crystal; functional; adatom–Al bond length (shortest) at the lowest-barrier diffusion transition state [angstrom]; saddle-point height over the outermost atom of the clean surface, lowest-energy hopping path [angstrom]; net Bader charge at the saddle point of the lowest-energy hopping path [e]; abs(μ_spin) on the adatom (Hirshfeld, easiest-hop saddle) [μB]
single Cu atom adsorbed on Al(110); r2SCAN+rVV10; 2.35; 0.80; -1.48; 0.00